r2SCAN on HSE06 geometries run on h-BN, Be–Al complex (BeB–AlB), at the measured lattice, charge 0, spin 1/2, about C1 symmetry, nucleus: N with 2 B at 1.41 Å and 1 Be at 1.55 Å, 2.55 Å from the atom with the most spin finished: ¹⁴N NQCC = -1.78 MHz, local spin population from Voronoi analysis = 0.070 electrons
PBEsol on HSE06 geometries run on wurtzite AlN (P6_3mc, No. 186), O–C complex (ON–CN), charge -1, spin 1/2, about Cs symmetry, nucleus: N with 4 Al at 1.87 to 1.90 Å, 1.9 Å from the atom with the most spin, mean of 2 alike (remark: this charge is never the stable one; the sign means little, as η is near 1) finished: ¹⁴N NQCC = -0.22 MHz
r2SCAN on HSE06 geometries run on cubic Y2O3 (Ia-3), N on O's site next to Si on Y's site, charge +3, spin 1/2, on the Y site with 6 O at a mean 2.28 Å, about C1 symmetry, nucleus: N with 1 O at 1.38 Å, 1 Si at 1.81 Å and 1 Y at 2.48 Å, part of the defect and with the most spin finished: ¹⁴N NQCC = -5.49 MHz, local spin population from Voronoi analysis = 0.726 electrons
r2SCAN on HSE06 geometries run on sinoite (Si2N2O), P–C complex (PSi–CN), charge +1, spin 1/2, about C1 symmetry, nucleus: N with 3 Si at 1.71 to 1.74 Å, 2.84 Å from the atom with the most spin finished: ¹⁴N NQCC = -2.03 MHz, local spin population from Voronoi analysis = 0.035 electrons
r2SCAN on HSE06 geometries run on wurtzite GaN (P63mc), Fe on Ga's site next to O on N's site, charge +1, spin 5/2, about Cs symmetry, nucleus: N with 1 Fe at 1.94 Å and 3 Ga at 1.95 to 1.96 Å, 1.94 Å from the atom with the most spin finished: ¹⁴N NQCC = -0.62 MHz, local spin population from Voronoi analysis = 0.205 electrons
r2SCAN on HSE06 geometries run on ZrHfO4 (Pc, No. 7), N–Al complex (NO–AlHf), polar orthorhombic phase, Hf and Zr in alternate (001) planes, charge +1, spin 1/2, on the O site with 2 Hf and 1 Zr at a mean 2.11 Å, about C1 symmetry, nucleus: N with 1 O at 1.40 Å, 1 Al at 1.93 Å and 1 Zr at 2.36 Å, part of the defect and with the most spin finished: ¹⁴N NQCC = -6.72 MHz, local spin population from Voronoi analysis = 0.800 electrons
PBEsol on HSE06 geometries run on rutile SnO2 (P4_2/mnm, No. 136), Zn–N complex (ZnSn–NO), charge 0, spin 1/2, about C1 symmetry, nucleus: N with 1 O at 1.34 Å and 2 Sn at 2.16 to 2.17 Å, part of the defect and with the most spin (remark: the sign means little, as η is near 1) finished: ¹⁴N NQCC = 3.98 MHz
DD-PBE0 on HSE06 geometries run on hexagonal La2O3 (P-3m1), Ge on La's site next to N on O's site, charge +3, spin 1/2, on the O site with 4 La at a mean 2.39 Å, about C1 symmetry, nucleus: N with 1 O at 1.35 Å, 1 Ge at 1.91 Å and 2 La at 2.71 to 2.86 Å, part of the defect and with the most spin (remark: the sign means little, as η is near 1) finished: ¹⁴N NQCC = 4.01 MHz
r2SCAN on HSE06 geometries run on bixbyite In2O3, N–Ga complex (NO–GaIn), charge +3, spin 1, on the In site with 6 O at a mean 2.19 Å, about C1 symmetry, nucleus: N with 1 O at 1.25 Å and 1 Ga at 2.06 Å, part of the defect and with the most spin (remark: the ground state is unsure) finished: ¹⁴N NQCC = 2.02 MHz, local spin population from Voronoi analysis = 1.135 electrons
r2SCAN on HSE06 geometries run on β-Si3N4 (P6_3/m, No. 176), Ti–Mg complex (TiSi–MgSi), charge -1, spin 1/2, about C1 symmetry, nucleus: N with 2 Si at 1.74 Å and 1 Mg at 2.02 Å, with the most spin finished: ¹⁴N NQCC = 4.48 MHz, local spin population from Voronoi analysis = 0.686 electrons